Simulation summary

## Gd4NaS5 in Immm, No. 71
r²SCAN results
formation energy per atom: -2.21 eV per atom

## O3-NaO2Sc in R-3m, No. 166
r2SCAN+rVV10 results
bulk modulus B0: 118 GPa

## Mn3Pt5 in Cmmm
r²SCAN results
V/N: 14.8 Å^3/atom

## L12 Ir3Ta
the RPA on formation and cohesion (on r2SCAN's orbitals) results
cohesive energy in the random-phase approximation: 8.18 eV per atom
formation energy from exact exchange plus RPA correlation (EXX+RPA): -0.73 eV per atom

## GaO5V2 in P-1, No. 2
r2SCAN+U results
Li insertion capacity: 35 mAh/g

## CGeMn2Y in Cmcm, No. 63, (112)-oriented surface
r²SCAN results
workfunction: 4.10 eV

## AlCdInS4 in I-4, No. 82
HSE06 results
computed energy gap: 3.22 eV
measured: AlCdInS4 (hexagonal): band gap = 3.2 eV

## Y2Si3O3N4 in P-421m
diffusion Monte Carlo on cohesion (with LDA's fixed nodes, against r2SCAN) results
diffusion Monte Carlo correction to the cohesive energy: 0.08 eV per atom

## orthorhombic perovskite gadolinium orthogallate
r²SCAN results
r2SCAN full-QHA average linear CTE at 300 K: 8.4 10⁻⁶/K
percentage of the positive CTE contribution offset by negative-Grüneisen modes at 300 K (r2SCAN): 0.00 %

## TiAl2 in I41/amd
r²SCAN results
shear elastic modulus: 90 GPa
E-modulus: 215 GPa

## scheelite-type potassium perruthenate
r²SCAN results
volumetric mass density: 3.37 g cm⁻³
energy relative to competing phases: -17 meV per atom
atomisation energy per atom: 4.31 eV per atom
measured: density = 3.32 g/cm³

## CsPt2S3 in R-3m, No. 166
r2SCAN+rVV10 results
V/N: 25.2 Å^3/atom